c-elemental silicon, technetium in an interstitial position (Tcᵢ), charge 0, spin 1/2, about D2d symmetry, nucleus: Si with 4 Si at 2.35 to 2.39 Å and 1 Tc at 2.74 Å, 2.74 Å from the atom with the most spin, mean of 4 alike | HSE06 (remark: sensitive to the k-mesh) | Voronoi spin population of the atom 0.002 electrons | site-projected net spin of s character (PAW sphere) -0.002 electrons | Np↑ − Np↓ in the atom's PAW sphere -0.009 electrons | integrated d spin density inside the atomic PAW sphere 0.005 electrons
cyclo[CH(CH(CH3)2)CH2CH2CH(CH3)CH2CH2] adsorbed on Ru(0001) | rev-vdW-DF2 (remark: this method missed its lab check on binding energies) | harmonic-oscillator adsorption free energy at 10 Pa, 200 °C 0.11 eV | harmonic-oscillator adsorption free energy at 10 Pa, 300 °C 0.38 eV | harmonic-oscillator adsorption free energy at 10 Pa, 400 °C 0.64 eV
As_2O≡Ga• centre near the interface of Al₂O₃ on Ga-terminated GaAs(001), 0.8 Å into the GaAs from interface 1, the upper cation-terminated (001) face of GaAs against Al2O3, total charge +1, reaction: Ga-H → bare Ga + H in a nearby bond | HISS + transition-state theory with a kT/h prefactor (remark: one path at one site in one model; the bonds that change differ from those named; the products have a lower arrangement; not checked against measurements) | log10 k_−1 (k_−1 in s⁻¹, reverse step, ZPE-corrected) at 125 °C 10.2 | log10 k_−1 (k_−1 in s⁻¹, reverse step, ZPE-corrected) at 400 °C 11.6
metathesis reaction SiCl(CH₃)₃ + Al(CH₃)₃ → Si(CH₃)₄ + Al(CH₃)₂Cl in the gas phase | r²SCAN-D4//ωB97X-D3(BJ) (remark: not checked against measurements) | 298 K reaction enthalpy -61.1 kJ/mol